Calculated properties

| Crystal | Space group | System | Method | Result |
|---|---|---|---|---|
| CdBeSi2P4 | I-4, no. 82 | Mo dopant on a Si site (Mo_Si) | the study of a defect in HSE06 (with r²SCAN's lattice and size correction) | donor ionisation energy EC − ED calculated with HSE06 1.76 eV; HSE06 defect acceptor level above the VBM 1.53 eV; depth of the deepest CTL from the closest band edge (HSE06 hybrid functional) 0.53 eV |
| CoIn8P7F48 | P-1, no. 2 | - | DFT-r2SCAN | formation energy per atom -2.56 eV per atom |
| Cd2Mg2Te3Se | Cm, no. 8 | - | r²SCAN+rVV10 | incompressibility 43 GPa |
| Zr2PS2 | R-3m | neutral S vacancy | r²SCAN+rVV10 | change in net spin moment caused by a single vacancy 0.00 μB |
| orthorhombic dimolybdenum carbide | - | (1 2 1) surface | the study of adsorption in HSE06 (starting from r²SCAN's structures) | Cl adsorption energy (HSE06) -2.03 eV |
| Pd5BaSi2 | Immm, no. 71 | - | DFT-r2SCAN | magnetic moment 0.00 μB/atom |
| Zn16Pr2Li | R3m, no. 160 | (0001) surface | DFT-r2SCAN | molecular CH4 adsorption energy (DFT, r2SCAN) -0.25 eV |
| parkerite-type Bi2Ni3Se2 | - | - | r²SCAN+rVV10 | elongation of the Wulff shape 1.13; flatness of the equilibrium crystal shape 1.72; fractional area of the dominant set of symmetry-equivalent faces on the Wulff polyhedron 37 %; Wulff-averaged surface energy 0.64 J/m²; E_form (5 nm NP) -0.144 eV per atom; Wulff crystal sphericity 0.88 |
| LiAu3Ga3 | R3m | (0001) surface | DFT-r2SCAN | surface energy γ 0.61 J/m² |
| IrS4 | P21/m, no. 11 | - | r²SCAN+rVV10 | magnetic moment 0.00 μB/atom |
| GaIrTi6 | Pm-3, no. 200 | - | DFT-PBEsol | formation energy per atom -0.45 eV per atom |
| SrZn2As2 | P-3m1 | - | DFT-HSE06 | calculated min. direct gap 1.19 eV |